Q: What does HSE06 give for the C–C complex (C_O–C_O) in monoclinic hafnium oxide [P2₁/c, No. 14] (charge +1, spin 1/2, on the O site with 3 Hf at a mean 2.08 Å and the O site with 3 Hf at a mean 2.08 Å, about C1 symmetry, nucleus: Hf with 6 O at 2.04 to 2.25 Å and 1 C at 2.33 Å, 3.25 Å from the atom with the most spin) (remark: hardly checked against measurements for such a metal; the orbital term is left out, and may be large; the isotropic part lacks core polarization)?
A: The principal component of A(¹⁷⁷Hf) with the smallest absolute value is 52.2 MHz, the intermediate-magnitude principal value of the ¹⁷⁷Hf hyperfine tensor is 53.0 MHz and the hafnium-177 hyperfine interaction tensor eigenvalue farthest from zero is 66.3 MHz.